N-adsorbed NiAl(110) (θ = 4.3 N/nm², initially adsorbate-free surface), reaction 1/2 N2(g) → N(surface), simulation cell with a 0.92 nm² cross-section parallel to the surface by RPBE//r2SCAN+rVV10 (remark: r2SCAN+rVV10 missed its lab check; a rebuilt layer, which a real surface needn't reach) -> mean energy of reaction for building up this coverage from zero 0.26 eV, average reaction energy from 1.1 per nm² to this coverage 0.28 eV
hydroxylated bixbyite In2O3(111), with 3.4 bridging OH per nm², after replacing 0.6 OH per nm² by F, reaction OH(surface) + HF(g) → F(surface) + H2O(g), 1.78 nm² cell by rev-vdW-DF2//r2SCAN+rVV10 (remark: not checked against measurements) -> mean energy of reaction for building up this coverage from zero -0.38 eV
fluorinated (0001)-oriented α-phase Al2O3 with 15.3 bridging F nm⁻², loaded with 4.4 HF nm⁻², reaction HF(g) → HF(surface, split or whole), simulation cell with a 1.37 nm² cross-section parallel to the surface by HSE06//r2SCAN+rVV10 (remark: not checked against measurements; a rebuilt layer, which a real surface needn't reach) -> mean energy of reaction for building up this coverage from zero -0.49 eV, average reaction energy from 2.9 per nm² to this coverage -0.53 eV
diamond(100)(2×1) + 19.8 F/nm², adsorbed on the bare symmetric-dimer surface, reaction 1/2 F2(g) → F(surface), simulation cell with a 1.01 nm² cross-section parallel to the surface by r2SCAN+rVV10 (remark: this method missed its lab check on metals; a rebuilt layer, which a real surface needn't reach; r2SCAN+rVV10's magnetism here may be an artefact; this coverage is unstable against its neighbours, or a lower structure was missed) -> mean energy of reaction for building up this coverage from zero -3.18 eV, average reaction energy from 15.8 per nm² to this coverage -0.64 eV